First-principles data

MgTm [Pm-3m], (110) surface, 5.4 Å film by DFT-r2SCAN -> work function 3.31 eV